First-principles data

| Compound | Symmetry | Method | Remark | Result |
|---|---|---|---|---|
| La4InSb2 | I-42d | r2SCAN+rVV10 | metallic, and in good metals electrons carry most of the heat | bulk-to-shear modulus ratio 1.91; longitudinal sound velocity 3.68 km/s; transverse acoustic velocity 2.04 km/s; vm 2.28 km/s; Debye temperature 212 K; theoretical minimum κL 0.42 W m-1 K-1 |
| orthorhombic Sc₁₂Cu₅Sn | Immm, no. 71 | r2SCAN | - | worst-axis resistivity scaling figure of merit ρ0 × λ 71.7 ×10⁻¹⁶ Ω m²; spin polarization of the current 2 % |